{"compound": "hydroxylated m-ZrO2(001) at a bridging OH coverage of 7.5 nm⁻²", "system": "O atom (in Cl2HHfO; bonded to H and Hf, and to Zr of the surface) of the adsorbed product of the step O-HfCl3* + H2O → O-HfCl2(OH)* + HCl (earlier: HfCl4 binds at O-H and loses Cl as HCl), adsorbed at an areal density of 0.93/nm²", "method": "HSE06 ΔSCF on r²SCAN+rVV10 geometries", "remark": "not checked against measurements; the product may have lower forms", "oxygen 1s core-electron binding energy shift (ΔCEBE) from O bonded to 2 H in gaseous H2O [eV]": -2.85}
{"compound": "rutile titania", "space_group": "P4_2/mnm", "system": "Al-H pair (Al(Ti)–H(i)), charge 0, atom: O with 1 H at 0.98 Å, 1 Al at 1.95 Å and 2 Ti at 2.15 to 2.16 Å, 1.0 Å from the defect", "method": "PBEsol ΔSCF on r²SCAN geometries", "remark": "such values missed their lab check", "change in oxygen 1s binding energy from its perfect-crystal value [eV]": 1.69}
{"compound": "monoclinic hafnium dioxide", "space_group": "P2_1/c", "system": "S-Ti pair (S(O)–Ti(Hf)), charge +2, on the O site with 3 Hf at 2.04 to 2.14 Å, atom: O with 1 S at 1.68 Å, 1 Ti at 2.19 Å and 2 Hf at 2.22 to 2.26 Å, 1.7 Å from the defect", "method": "HSE06 ΔSCF on r²SCAN geometries", "remark": "such values missed their lab check", "O 1s binding energy shift with respect to the corresponding site in the pristine bulk [eV]": 2.49, "O 1s core-level shift with respect to the site-averaged pristine bulk value [eV]": 2.23}
{"compound": "amorphous In-Zn oxide (In:Zn = 5:1)", "system": "O atom (neighbours In at 2.10 Å (which has 5 O), In at 2.11 Å (6 O), In at 2.14 Å (5 O), In at 2.34 Å (6 O); 2.11 Å from the defect) at an O vacancy (charge +2; the missing O was bonded to 4 In; nearest metals In at 2.1 Å, In at 2.4 Å, In at 2.6 Å, In at 3.1 Å and In at 3.1 Å)", "method": "r²SCAN ΔSCF", "remark": "not checked against measurements; a learned potential made the glass; without the cell's charged background, about 0.2 eV higher per unit of positive charge", "O 1s XPS binding energy shift vs. the mean over O atoms in the defect-free film [eV]": 0.72}
{"compound": "amorphous InGa3Zn2O8 with an amorphous HfO2 overlayer", "system": "O atom (bonded to 1 H at 0.97 Å, 1 Ga at 1.95 Å, 1 Hf at 2.25 Å and 1 In at 2.29 Å; bonded to the added H; 2.0 Å into the amorphous InGa3Zn2O8 from the interface) at a Ga vacancy with added 3 H (charge 0; 2.5 Å into the amorphous InGa3Zn2O8 from the interface) in a stack", "method": "PBEsol ΔSCF on HSE06 geometries", "remark": "atoms' shifts narrowly missed their lab check; one small model of the interface", "ΔE_B(O 1s) referenced to the average line position inside the a-InGa3Zn2O8 layer without the defect [eV]": 1.02, "initial-state part of ΔE_B(O 1s) w.r.t. the mean E_B of interior sites in amorphous InGa3Zn2O8 with the defect absent [eV]": 0.31, "screening contribution to the O 1s binding-energy shift with respect to the average inside the a-InGa3Zn2O8 without the defect [eV]": 0.71}
{"compound": "hydroxylated hexagonal La2O3(0001), with 10.0 OH per nm²", "system": "surface O atom (bonded to 2 H and 2 La; donating an H bond to F, donating an H bond to O; 0.1 Å above the adsorbate-free surface's top heavy atom) beside reacted HF (split into F (on La) and H (on O)), coverage 0.83 per nm²", "method": "r²SCAN ΔSCF on r²SCAN+rVV10 geometries", "remark": "its lab check passed, but had no case like this; one of several forms of this termination; the surface is metastable, as it has a lower form; the substrate's O line converged slowly; other products may be lower; a little less sure, as it converged slowly", "XPS chemical shift of O 1s from the substrate component [eV]": 4.19, "final-state relaxation term in BE(O 1s) − BE(substrate O 1s) [eV]": 1.94}
{"compound": "a-Ga-Zn-O (cation ratio Ga:Zn = 2:1)", "system": "O atom (neighbours Ga at 1.89 Å (which has 5 O), Zn at 1.91 Å (4 O), Ga at 1.92 Å (5 O); 3.2 Å from the defect) at interstitial H (charge -1; as H on metal; nearest metals Ga at 1.6 Å, Zn at 1.8 Å, Ga at 3.0 Å, Ga at 3.1 Å and Ga at 3.2 Å)", "method": "r²SCAN ΔSCF", "remark": "not checked against measurements; a learned potential made the glass; usually not the lowest form at this charge; includes a lasting rearrangement of the glass; without the cell's charged background, about 0.2 eV higher per unit of positive charge", "O 1s XPS binding energy shift vs. the mean over O atoms in the defect-free film [eV]": -0.64}
{"compound": "a-In-Ga-O (cation ratio In:Ga = 2:1)", "system": "O atom (neighbours In at 2.06 Å (which has 6 O), In at 2.09 Å (5 O), In at 2.12 Å (6 O), In at 2.36 Å (6 O)), quenched structure 4, no defects", "method": "LAK ΔSCF on r²SCAN geometries", "remark": "not checked against measurements; a learned potential made the glass", "O 1s XPS binding energy shift vs. the mean over O atoms in the defect-free film [eV]": -0.12}